Computed values

With HSE06 hybrid DFT, we obtain for Pt on Al's site in wurtzite AlN (P63mc) (charge -2, spin 1/2, about C1 symmetry, nucleus: Pt with 3 N at 2.06 to 2.18 Å, part of the defect and with the most spin) (remark: transition-metal guests' couplings missed their lab check; the orbital term is left out, and may be large) an anisotropic ¹⁹⁵Pt hyperfine coupling constant b (A∥ = a + 2b) of -280 MHz.